[rev-vdW-DF2] CH3CHC(ads) on Ru(10-15): minimum bond length from adsorbed-species carbon to surface ruthenium = 2.04 Å, minimum bond length from adsorbed-species hydrogen to surface ruthenium = 1.93 Å, longest C–C bond in the adsorbed species = 1.51 Å, longest intra-adsorbate C-H bond length = 1.19 Å